| Compound | Symmetry | Theory | Result |
|---|---|---|---|
| tetragonal CrPt5 | P4/mmm, #123 | PBEsol | second-order elastic constant C13 216.1 GPa; second-order elastic constant C33 399.2 GPa; second-order elastic constant C44 89.27 GPa; largest local magnetic moment (spin contribution) 0.380 μB; Poisson's ratio (Hill) 0.345; longitudinal sound speed in the polycrystalline material 4.600 km/s |
| rhombohedral In2B2PSb3 | R3m, #160 | HSE06 | ΔH_f 0.21 eV/atom |